First-principles data

## amorphous Ta2O5-Al2O3-Nb2O5 (molar ratio 84:10:6)
r2SCAN results
remark: a learned potential made the glass
zero-frequency dielectric constant: 17.940

## amorphous Si64N36 at 2.362 g/cm³
r2SCAN results
remark: a learned potential made the glass
zero-frequency dielectric constant: 10.853

## amorphous Hf0.51La0.49O1.48N0.18
r2SCAN results
remark: a learned potential made the glass
zero-frequency dielectric constant: 22.812

## amorphous Si0.66Al0.18La0.16O0.58N0.83
r2SCAN results
remark: a learned potential made the glass
zero-frequency dielectric constant: 10.529

## amorphous Al0.7Si0.3O1.26N0.26
r2SCAN results
remark: a learned potential made the glass
zero-frequency dielectric constant: 8.843

## amorphous Se88As12
r2SCAN results
remark: a learned potential made the glass
zero-frequency dielectric constant: 8.497

## amorphous Se52Ge30As11S7
r2SCAN results
remark: a learned potential made the glass
zero-frequency dielectric constant: 9.491

## amorphous HfO2-TiO2-Ta2O5-ZrO2 (molar ratio 58.2:20.9:9.9:11)
r2SCAN results
remark: a learned potential made the glass
zero-frequency dielectric constant: 19.297

## amorphous Al0.73Si0.27O1.07N0.38
r2SCAN results
remark: a learned potential made the glass
zero-frequency dielectric constant: 8.407

## amorphous SnO2-Al2O3-In2O3 (molar ratio 83:8.8:8.2)
r2SCAN results
remark: a learned potential made the glass
zero-frequency dielectric constant: 14.140

## amorphous C8Si92 (2.266 g/cc)
r2SCAN results
remark: a learned potential made the glass
zero-frequency dielectric constant: 16.726

## amorphous Zn67In17W16 oxide
r2SCAN results
remark: a learned potential made the glass
zero-frequency dielectric constant: 15.253

## amorphous Si0.55Al0.31Zr0.09B0.05O0.8N0.68
r2SCAN results
remark: a learned potential made the glass
zero-frequency dielectric constant: 8.746

## amorphous Si0.5Al0.35Sr0.15O1.41N0.17
r2SCAN results
remark: a learned potential made the glass
zero-frequency dielectric constant: 7.050

## amorphous ZnO-SiO2-In2O3 (molar ratio 66.7:29.2:4.2)
r2SCAN results
remark: a learned potential made the glass
zero-frequency dielectric constant: 9.763

## amorphous GeO2-Nb2O5-HfO2 (molar ratio 71.3:14.9:13.8)
r2SCAN results
remark: a learned potential made the glass
zero-frequency dielectric constant: 10.616